r²SCAN+rVV10 run on C6H9N3OS (P21/c, monoclinic) finished: electron band mass = 3.90 m₀
r²SCAN+U run on Tl2MgMnF6 (Fm-3m) finished: electron band mass = 0.49 m₀
r²SCAN+rVV10 run on HgS (I-43m, cubic) finished: electron band mass = 0.08 m₀ [experimental value: HgS (β, F-43m): electron mass 0.028 m_e]
r²SCAN run on Li4TiIrO6 (C2) finished: electron band mass = 5.80 m₀
r²SCAN run on Y2MnN3 (Immm, orthorhombic) finished: electron band mass = 0.85 m₀
r²SCAN run on Tl2Ag2MnO6 (C2/m, monoclinic) finished: electron band mass = 0.47 m₀
r²SCAN+rVV10 run on BaAg2GeSe2S2 (Fmm2, orthorhombic) finished: electron band mass = 0.20 m₀
r²SCAN+rVV10 run on Ca2IBr3 (R-3m, rhombohedral) finished: electron band mass = 0.73 m₀
r²SCAN run on UNp2O6 (Immm, orthorhombic) finished: electron band mass = 6.40 m₀
r²SCAN+rVV10 run on NaAlI4 (Pnma, orthorhombic) finished: electron band mass = 1.00 m₀
r²SCAN+rVV10 run on PuH2Br (R-3m, rhombohedral) finished: electron band mass = 21.00 m₀
r²SCAN+U run on Na5CoO4 (Pbca, orthorhombic) finished: electron band mass = 46.00 m₀